DFT results

IrPt3Si8 (Pm-3m); PBEsol; calculated band gap 0.0 eV
Ir5Pt (P4/mmm); r2SCAN; resistivity from phonons at 300 K (in the basal plane) 7.141 μΩ cm; resistivity from phonons at 300 K (along c) 9.101 μΩ cm; electron-phonon coupling constant λ 0.467; electrons' mean free path at 300 K 6.444 nm
ordered Hg₀.₅Zn₀.₅Se (Cm), under 2 GPa; PET-MAD-S 1.6 (machine-learned potential); lowest optical phonon at the zone centre (negative if imaginary) 16.82 cm⁻¹
Si₅C (P3m1), with the lattice vectors of Ge₅C; vdW-DF2; calculated band gap 0.0 eV